Calculated properties

Crystal	Space group	Theory	Remark	Energy of mixing ΔE_mix (reference states: MgHfTiO₅ and CdHfTiO₅, both in space group Cmc21) [meV/atom]
Ti₂Hf₂CdMgO₁₀	Cm	HSE	doubtful: it includes the strain energy of another functional's geometry	4.152